the aqueous cleavage of the Si-C bond of Si(OH)2-CH2 in the ring Si(OH)2CH2(SiH2CH2)2 (a cluster model of SiC or SiCO) by HF, 3 further explicit waters, etchant at 1 mol/L, associative path by r²SCAN-D4/SMD//B3LYP-D4 (remark: this method missed its lab check; a lower path may exist) -> Gibbs energy barrier at 25 °C (largest rise from the reactants or any minimum reached first) 156.9 kJ/mol, log10 of the Eyring rate per bond in s⁻¹ (25 °C, 1 mol/L of etchant) -14.7
aqueous cleavage of the Si-Si bond of SiH2(NH2)-SiH3 (a cluster model of silicon-rich nitride) by water, 3 further explicit waters, in pure water, an alternative to the lowest path found, associative path by DLPNO-CCSD(T)/CBS//B3LYP-D4 plus ωB97M-V/SMD solvation (remark: this method missed its lab check) -> Gibbs energy barrier at 25 °C (largest rise from the reactants or any minimum reached first) 84.5 kJ/mol